Computed values

Compound, Case, Functional, Remark, "Ga 1s binding energy shift in the initial-state approximation, relative to the Ga mean in the pristine film [eV]", Change in the atom's initial-state Ga 1s binding energy on introducing the defect [eV]
underdense amorphous InGaZnO4 of density 5.24 g/cm³, "Ga atom (bonded to 5 O; 3.01 Å from the defect) at interstitial H (charge -1; as a hydroxyl; nearest metals In at 2.6 Å, Zn at 2.6 Å, Ga at 3.0 Å, Ga at 3.0 Å and Ga at 3.1 Å)", r²SCAN, "not checked against measurements; a learned potential made the glass; metals trap two of the electrons, and in HSE06 such forms are almost never as stable as charge +1; without the cell's charged background, about 0.2 eV higher per unit of positive charge; with the core hole its sign may differ", -0.49, 0.07